DFT results

[r²SCAN] Sr3LaNb3O12 in R3: calculated band gap = 3.72 eV
[r²SCAN] tetragonal GaCuZr4 in P4/mcc: calculated band gap = 0.00 eV
[HSE] cubic MgCs4I6 in Im-3m: calculated band gap = 4.41 eV
[HSE] orthorhombic MgSr2As2 in Ibam: calculated band gap = 1.90 eV
[HSE] tetragonal AlHg2CuS4 in I-4: calculated band gap = 1.34 eV
[HSE] arsenopyrite-type iridium dinitride: calculated band gap = 1.15 eV
[HSE] tetragonal ZnHg3Se4 in I-42m: calculated band gap = 0.39 eV
[PBE0] tetragonal MoSc2O6 in P42/mnm: calculated band gap = 3.91 eV
[HSE] orthorhombic Sc2GeS4 in Pnma: calculated band gap = 1.87 eV
[HSE] orthorhombic AlSiCN in Pmn21: calculated band gap = 4.02 eV
[HSE] rhombohedral Sn2K2O3: calculated band gap = 1.64 eV
[HSE06+D3] Ca4P2O in I4/mmm: calculated band gap = 1.99 eV
[HSE] MgInBr3 in Pnma: calculated band gap = 2.45 eV
[vdW-DF-cx] rhombohedral InGeTe in R-3m: calculated band gap = 0.00 eV
[r²SCAN] Sr2Nb2O7 in C2/m: calculated band gap = 4.54 eV [observed: Sr2Nb2O7 (layered perovskite, Cmc21): band gap 4.0 eV]
[HSE] orthorhombic Lu3BO6 in Cmc21: calculated band gap = 6.25 eV